Calculations on Na$_2$GeTeO$_6$ (No. 146) with r²SCAN+rVV10 yield a net moment of 0.00 μB/atom. Calculations on wurtzite LiF (P63mc) with PBE0 yield a net moment of 0.00 μB/atom. Calculations on KCO$_2$F (No. 8) with PBE0 yield a net moment of 0.00 μB/atom. Calculations on SnS (No. 186) with r²SCAN yield a net moment of 0.00 μB/atom. Calculations on Ti$_4$Nb$_2$Te$_6$Se$_3$ (No. 8) with r²SCAN+D4 yield a net moment of 0.24 μB/atom. With PBE, we obtain for LuSF (No. 62) a net moment of 0.00 μB/atom. With r²SCAN, we obtain for KICl$_2$ (No. 123) a net moment of 0.00 μB/atom. With r²SCAN+rVV10, we obtain for CsTlAg$_2$Se$_2$ (No. 164) a net moment of 0.00 μB/atom.